Calculated properties

| Crystal | Space group | System | lab value | Functional | Remark | Result |
|---|---|---|---|---|---|---|
| VSi2 | Pnma | - | VSi2 (P6222): formation enthalpy -125.52 kJ/mol (298 K) | optB88-vdW | doubtful: it includes the strain energy of another functional's geometry | enthalpy of formation -0.22 eV/atom |
| Ti2YLiO6 | No. 146 | with the lattice vectors of LiScTi2O6 | - | HSE06+BSE | - | binding energy of the lowest Q = 0 exciton 0.651 eV; lowest optically allowed excitonic transition energy 4.370 eV; refractive index at 589 nm including excitonic effects 2.402 |